In2Ga2Sb3As (space group P3m1); LDA; formation energy -0.1 eV/atom
SbNbO4 (space group P21/c, no. 14); SevenNet-l3i5+D3(BJ) (machine-learned potential); formation energy -2.1 eV/atom
Mn2RuSi (space group F-43m, no. 216); PET-OMat-S (machine-learned potential); formation energy -0.4 eV/atom
TiWMoIr (space group F-43m, no. 216); PBEsol; formation energy -0.3 eV/atom
HfAu2Ga (space group P4/mmm, no. 123); HSE06; formation energy -0.3 eV/atom
IrIn2 (space group P4/mmm, no. 123); SevenNet-l3i5 (machine-learned potential) (remark: doubtful: it relaxed to a cell whose proportions differ from the given one's by over 8%); formation energy 0.0 eV/atom
ZrWS4 (space group P-6m2, no. 187); rVV10; formation energy -1.1 eV/atom
Ba4Sc4As3P (space group I4mm, no. 107); PBEsol; formation energy -1.0 eV/atom